DFT results

## RbUO₃Cl in P2₁/m, +2% [100] uniaxial strain
DFT-PBEsol results
elastic strain energy: 1.075 meV atom⁻¹
uniaxial stress (tension positive): 0.821 GPa

## PbTi₃O₇ in P2₁/m, -2% [100] uniaxial strain
DFT-PBEsol results
elastic strain energy: 2.837 meV atom⁻¹
uniaxial stress (tension positive): -3.691 GPa

## stannite Cu2CdGeSe4 in I-42m, -1.2% uniaxial strain along [110]
SOGGA results
elastic strain energy: 0.715 meV atom⁻¹
uniaxial stress (tension positive): -0.809 GPa

## Ta3W2Mo3 in Imm2, +1% biaxial strain in the (010) plane
EAM (force field) results
elastic strain energy: 4.035 meV atom⁻¹
⟨σ∥⟩ (tension positive): 3.840 GPa

## WO₃ in P-42₁m, under +3% shear between [110] and [001]
CHGNet 0.3.0 (machine-learned potential) results
elastic strain energy: 1.929 meV atom⁻¹
shearing stress: 1.389 GPa

## Ag₃Cu₅ in P2/m, -1.5% (001) biaxial strain
DFT-PBEsol results
elastic strain energy: 2.076 meV atom⁻¹
⟨σ∥⟩ (tension positive): -1.500 GPa

## Ti₃Te₄ in R-3, -2% (0001) biaxial strain
DFT-PBEsol results
elastic strain energy: 1.681 meV atom⁻¹
⟨σ∥⟩ (tension positive): -0.529 GPa

## rock-salt YN in Fm-3m, +1.5% uniaxial strain along [001]
DFT (LDA) results
elastic strain energy: 3.156 meV atom⁻¹
uniaxial stress (tension positive): 4.707 GPa

## IrGe in Pnma, under +1.8% shear between [100] and [001]
SevenNet-0 (machine-learned potential) results
elastic strain energy: 0.669 meV atom⁻¹
shearing stress: 0.763 GPa

## SnGe₂SeTe₂ in P-3m1, +3% (11-20) biaxial strain
PET-MAD-S 1.6 (machine-learned potential) results
elastic strain energy: 13.02 meV atom⁻¹
⟨σ∥⟩ (tension positive): 2.448 GPa

## SnGeSi6 in I-4, +1.2% biaxial strain in the (100) plane
MACE-MPA-0 (machine-learned potential) results
elastic strain energy: 2.471 meV atom⁻¹
⟨σ∥⟩ (tension positive): 1.446 GPa

## Mo₂Al₃ in I4/mmm, -2.4% (001) biaxial strain
OFR2 results
remark: doubtful
elastic strain energy: 12.87 meV atom⁻¹